Computed values

MgAu₅Hg₂ in I4/mmm, tetragonal by DFT-PBEsol -> density of states N(E) averaged over approximately EF ± 0.2 eV 0.310 states/eV per atom
Nb₄MgC₂As in P-6m2, hexagonal, lattice parameters set to Nb₄ZnC₂As values by BEEF-vdW -> density of states N(E) averaged over approximately EF ± 0.2 eV 0.340 states/eV per atom
Ge4SiC in P3m1, at 10 GPa by DFT-HSE06 -> density of states N(E) averaged over approximately EF ± 0.2 eV 0.107 states/eV per atom
tantalum ditelluride in R3m, rhombohedral, at 6 GPa by optB88-vdW -> density of states N(E) averaged over approximately EF ± 0.2 eV 0.873 states/eV per atom, Fermi-surface average of vF 2.730 10⁵ m/s
ReFe in C2/m, monoclinic by MVS -> density of states N(E) averaged over approximately EF ± 0.2 eV 1.021 states/eV per atom, Fermi-surface average of vF 3.454 10⁵ m/s
TiWPtSi₃ in Amm2, orthorhombic by DFT-r2SCAN -> density of states N(E) averaged over approximately EF ± 0.2 eV 0.538 states/eV per atom
Mg₂ScCd in I4/mmm, tetragonal by DFT-PBEsol -> density of states N(E) averaged over approximately EF ± 0.2 eV 0.483 states/eV per atom
Co₅Al in P-62m, hexagonal, +2% (0001) biaxial strain by DFT (LDA) -> density of states N(E) averaged over approximately EF ± 0.2 eV 1.259 states/eV per atom, spin polarization near the Fermi level -58.50 %, largest atomic spin magnetic moment 1.357 Bohr magnetons, energy difference ΔE with respect to the unstrained lattice 11.23 meV per atom, average in-plane stress (tensile positive) 8.757 GPa
Sr2BaNbO6 in C2/m by DFT-r2SCAN -> density of states N(E) averaged over approximately EF ± 0.2 eV 0.969 states/eV per atom
half-Heusler MgCuSb in F-43m by DFT (LDA) -> density of states N(E) averaged over approximately EF ± 0.2 eV 0.151 states/eV per atom, Fermi-surface average of vF 6.752 10⁵ m/s
AuPd3 in Cmmm, at 6 GPa by optB88-vdW -> density of states N(E) averaged over approximately EF ± 0.2 eV 1.475 states/eV per atom, Fermi-surface average of vF 2.668 10⁵ m/s
ZrW₂NbC₄ in C2/m, monoclinic by BLYP -> density of states N(E) averaged over approximately EF ± 0.2 eV 0.292 states/eV per atom
NbZr₂Se₃Te₂S in Cm, monoclinic by rev-vdW-DF2 -> density of states N(E) averaged over approximately EF ± 0.2 eV 0.465 states/eV per atom
NbMo2Se4Te2 in P-6m2 by SCAN+rVV10 -> density of states N(E) averaged over approximately EF ± 0.2 eV 0.232 states/eV per atom, spin polarization near the Fermi level -3.62 %, largest atomic spin magnetic moment 0.378 Bohr magnetons
MgPd₅In₂ in I4/mmm, tetragonal by GAM -> density of states N(E) averaged over approximately EF ± 0.2 eV 0.411 states/eV per atom
MgRh₆Pt in C2/m, monoclinic by DFT-PBEsol -> density of states N(E) averaged over approximately EF ± 0.2 eV 1.176 states/eV per atom